ZrIn<sub>3</sub> in I4/mmm; r²SCAN; d<sub>NN</sub>(In–In): 3.01 Å; minimum Zr–In interatomic distance: 3.01 Å
BeZnSn2As4 in I-4; r²SCAN; minimum Be–As interatomic distance: 2.28 Å; minimum Zn–As interatomic distance: 2.45 Å; minimum Sn–As interatomic distance: 2.61 Å
EuC<sub>2</sub> in I4/mmm; r²SCAN; d<sub>NN</sub>(C–C): 1.27 Å; minimum Eu–C interatomic distance: 2.64 Å
Ca2BiO2(AsO4) in Cmc21; r²SCAN; minimum As–O interatomic distance: 1.69 Å; minimum Bi–O interatomic distance: 2.20 Å; minimum Ca–O interatomic distance: 2.29 Å
Ba<sub>2</sub>Sc<sub>2</sub>(B<sub>2</sub>O<sub>5</sub>)(BO<sub>3</sub>)<sub>2</sub> in C2/c; r²SCAN; minimum B–O interatomic distance: 1.35 Å; minimum Sc–O interatomic distance: 2.06 Å; minimum Ba–O interatomic distance: 2.71 Å
YbBi2 in Cmcm; r2SCAN+rVV10; d<sub>NN</sub>(Bi–Bi): 3.20 Å; minimum Yb–Bi interatomic distance: 3.28 Å
Sr<sub>2</sub>MgI<sub>6</sub> in C2/m; r2SCAN+rVV10; minimum Mg–I interatomic distance: 2.92 Å; minimum Sr–I interatomic distance: 3.25 Å
ThPo<sub>2</sub> in P-3m1; r2SCAN+rVV10; minimum Th–Po interatomic distance: 3.23 Å